Simulation summary

## monoclinic Y$_{6}$Cr$_{2}$InN$_{3}$ in C2/m
GGA-PBEsol results
remark: not the ground state
alloy formation enthalpy from the R-3m parent compounds Y$_{2}$InN and Y$_{2}$CrN: -8.702 meV per atom
Poisson's ratio from the Hill-averaged bulk and shear moduli: 0.257
polycrystalline longitudinal elastic wave velocity v$_{l}$: 4.928 km/s
speed of sound (shear waves, polycrystal): 2.819 km/s
elastic Debye temperature θ$_{D}$: 345.2 K